Compound & Space group & Case & Theory & Remark & Initial-state B 1s binding-energy shift from the perfect crystal (mean over 2 atoms 2.2 Å from the defect's centre) [eV] & Initial-state B 1s binding-energy shift from the perfect crystal (mean over 4 atoms 2.9 Å from the defect's centre) [eV] & Initial-state B 1s binding-energy shift from the perfect crystal (one atom 3.4 Å from the defect's centre) [eV] \\
\hline
BN & F$\bar{4}$3m, No. 216 & complex of a silicon dopant on a boron site and a silicon dopant on a boron site, defect charge of 0 & r2SCAN meta-GGA & such values missed their lab check, which had only other elements & 0.34 & 0.10 & 0.01 \\